Simulation summary

Task: estimate the r²SCAN on r²SCAN+rVV10 geometries result for HfS2, P-3m1 phase, with 2.08% of Hf replaced by Re (3.1 × 10^20 cm^-3) (layered bulk crystal, periodic neutral dopants, pristine r2SCAN+rVV10 cell, no SOC) (remark: not checked against measurements; the conduction band edge is ill-defined).
Answer: doping-induced energy shift of the lowest sublevel of the split minority-spin conduction band minimum -0.139 eV, weight of the conduction band minimum (CBM) state in its lowest split level, minority spin 45 %, shift due to doping of the second-lowest minority-spin level arising from the splitting of the conduction band minimum (CBM) 0.051 eV and spectral weight of the 2nd-lowest sublevel of the split CB edge for minority spin 49 %

Task: estimate the TASK on r²SCAN+rVV10 geometries result for 2H-MoTe2 (P63/mmc) containing 1.6×10²¹ cm⁻³ substitutional F_Te defects (6.25% of Te sites) (bulk van der Waals crystal, ordered neutral dopants, lattice fixed at undoped-host r2SCAN+rVV10 values, 3m site, without spin-orbit coupling) (remark: not checked against measurements; another form is close in energy, and other methods may prefer it; the conduction band edge is ill-defined).
Answer: doping-induced shift of the lowest majority-spin CBM sublevel -1.416 eV, spectral weight of the lowest CBM-derived majority-spin level 11 %, energy shift upon doping of the second-lowest majority-spin level of the split conduction band minimum 0.133 eV, spectral weight of the second-lowest level into which the conduction band edge splits, majority spin 49 %, doping-induced shift of the third-lowest level into which the conduction band edge splits, majority spin 0.406 eV and spectral weight of the third-lowest CBM-derived level (majority spin) 16 %

Q: What does TASK on r²SCAN geometries give for AlP (F-43m) at a substitutional C doping level of 3.8×10²⁰ cm⁻³ (P-site dopant fraction x = 1.56%) (periodic charge-neutral doping, pristine r2SCAN lattice constants, SOC not included) (remark: not checked against measurements)?
A: The doping-induced shift of the lowest level of the split conduction band edge is 0.020 eV, the spectral weight carried by the lowest level arising from the conduction-band-edge splitting is 66 %, the doping-induced shift of the second-lowest level of the split conduction band edge is 0.067 eV and the unfolding weight of the second CBM sublevel in order of increasing energy is 33 %.

Q: What does TASK on r²SCAN geometries give for MgZnO2 (Pmc21) with Si on 12.5% of the Zn sites (2.6×10²¹ cm⁻³) (ordered alloy, periodic array of neutral dopants, at the undoped r2SCAN lattice, site symmetry m, no spin-orbit coupling) (remark: not checked against measurements; the host is distorted throughout the cell; the conduction band edge is ill-defined)?
A: The doping-induced shift of the lowest level of the split conduction band edge is -1.731 eV, the spectral weight carried by the lowest level arising from the conduction-band-edge splitting is 38 %, the doping-induced shift of the second-lowest level of the split conduction band edge is 1.208 eV and the unfolding weight of the second CBM sublevel in order of increasing energy is 49 %.

Task: estimate the HSE06 on r²SCAN geometries result for tellurium-doped diamond (Fd-3m, 0.781% of C sites substituted, 1.4×10²¹ cm⁻³) (periodically repeated neutral impurity with 3m point symmetry, at the pure host's r2SCAN lattice constants, SOC not included) (remark: not checked against measurements; another form is close in energy, and other methods may prefer it).
Answer: doping-induced shift of the lowest level of the split conduction band edge -1.126 eV, spectral weight carried by the lowest level arising from the conduction-band-edge splitting 15 %, doping-induced shift of the second-lowest level of the split conduction band edge -0.092 eV, unfolding weight of the second CBM sublevel in order of increasing energy 50 %, doping-induced conduction band edge shift ΔEc for the third split level from the bottom 0.031 eV and w3 of the split conduction band minimum 28 %

Q: What does LAK on r²SCAN geometries give for GaSb (F-43m) at a substitutional Se doping level of 2.7×10²⁰ cm⁻³ (Sb-site dopant fraction x = 1.56%) (periodic doping, neutral charge state, lattice vectors held at pristine r2SCAN+rVV10 values, SOC off) (remark: not checked against measurements; the conduction band edge is ill-defined)?
A: The doping-induced shift of the lowest level of the split conduction band edge is -0.277 eV, the spectral weight carried by the lowest level arising from the conduction-band-edge splitting is 41 %, the doping-induced shift of the second-lowest level of the split conduction band edge is 0.049 eV and the unfolding weight of the second CBM sublevel in order of increasing energy is 51 %.

Task: estimate the HSE06 on r²SCAN geometries result for AlP (F-43m) at a substitutional Se doping level of 7.6×10²⁰ cm⁻³ (P-site dopant fraction x = 3.12%) (periodic charge-neutral doping, pristine r2SCAN lattice constants, SOC not included) (remark: not checked against measurements).
Answer: doping-induced shift of the lowest level of the split conduction band edge -0.202 eV, spectral weight carried by the lowest level arising from the conduction-band-edge splitting 33 %, doping-induced shift of the second-lowest level of the split conduction band edge -0.003 eV and unfolding weight of the second CBM sublevel in order of increasing energy 67 %

Q: What does HSE06 on r²SCAN geometries give for AlAs (F-43m) at a substitutional Se doping level of 3.4×10²⁰ cm⁻³ (As-site dopant fraction x = 1.56%) (periodic charge-neutral doping, pristine r2SCAN lattice constants, SOC not included) (remark: not checked against measurements)?
A: The doping-induced shift of the lowest level of the split conduction band edge is -0.100 eV, the spectral weight carried by the lowest level arising from the conduction-band-edge splitting is 32 %, the doping-induced shift of the second-lowest level of the split conduction band edge is -0.016 eV and the unfolding weight of the second CBM sublevel in order of increasing energy is 67 %.